Computed values

At the DFT-PBEsol level, Ni3As (I-4) shows a shear modulus of elasticity of 45 GPa and a tensile modulus of 126 GPa. At the r2SCAN+rVV10 level, CdIn2GeN4 (I-4) shows a shear modulus of elasticity of 62 GPa and a tensile modulus of 164 GPa. According to DFT-r2SCAN, ScAl(BO3)2 (R-3) has a shear modulus of elasticity of 112 GPa and a tensile modulus of 284 GPa. At the DFT-r2SCAN level, B2AsP (I-42d) shows a shear modulus of elasticity of 155 GPa and a tensile modulus of 349 GPa. At the r2SCAN+U level, Sr2NbVO6 (I4/m) shows a shear modulus of elasticity of 94 GPa and a tensile modulus of 238 GPa. According to r2SCAN+rVV10, Zn4Te3Se (P-43m) has a shear modulus of elasticity of 26 GPa and a tensile modulus of 68 GPa. According to DFT-r2SCAN, GaRh3O6 (R3) has a shear modulus of elasticity of 104 GPa and a tensile modulus of 273 GPa. At the DFT-PBEsol level, HfP (P-6m2) shows a shear modulus of elasticity of 88 GPa and a tensile modulus of 220 GPa. At the DFT-r2SCAN level, Li3Mo2N4 (P-6m2) shows a shear modulus of elasticity of 93 GPa and a tensile modulus of 230 GPa. According to DFT-r2SCAN, CsPt9AgGeAs2 (Amm2) has a shear modulus of elasticity of 43 GPa and a tensile modulus of 111 GPa. According to DFT-r2SCAN, AlSiCN (R3m) has a shear modulus of elasticity of 159 GPa and a tensile modulus of 382 GPa. According to DFT-r2SCAN, FeWO4 (P2/c) has a shear modulus of elasticity of 34 GPa and a tensile modulus of 93 GPa. At the r2SCAN+U level, CrV(BO3)2 (R-3) shows a shear modulus of elasticity of 111 GPa and a tensile modulus of 283 GPa. According to DFT-r2SCAN, Mn5N3 (I4/mmm) has a shear modulus of elasticity of 93 GPa and a tensile modulus of 226 GPa. At the DFT-r2SCAN level, YGaSi (Cmcm) shows a shear modulus of elasticity of 51 GPa and a tensile modulus of 128 GPa. According to r2SCAN+U, hexagonal perovskite BaNiO3 has a shear modulus of elasticity of 29.6 GPa and a tensile modulus of 80.8 GPa. According to DFT-r2SCAN, KH (Fm-3m) has a shear modulus of elasticity of 11 GPa and a tensile modulus of 27 GPa. According to DFT-r2SCAN, BaLa4O6 (Cmcm) has a shear modulus of elasticity of 43 GPa and a tensile modulus of 114 GPa. At the DFT-r2SCAN level, Cu3Zn2Ga (P4/mmm) shows a shear modulus of elasticity of 35 GPa and a tensile modulus of 96 GPa. At the r2SCAN+rVV10 level, CsAuP (Cmce) shows a shear modulus of elasticity of 11 GPa and a tensile modulus of 28 GPa. According to DFT (LDA), LiCaZn12 (Fm-3c) has a shear modulus of elasticity of 58 GPa and a tensile modulus of 143 GPa. According to DFT-r2SCAN, ScSnP2 (R-3m) has a shear modulus of elasticity of 57 GPa and a tensile modulus of 140 GPa. At the DFT-r2SCAN level, VS2 (I-42d) shows a shear modulus of elasticity of 11 GPa and a tensile modulus of 25 GPa. At the r2SCAN+rVV10 level, AgRh2Ir3Sb4Se8 (P-3) shows a shear modulus of elasticity of 68 GPa and a tensile modulus of 172 GPa.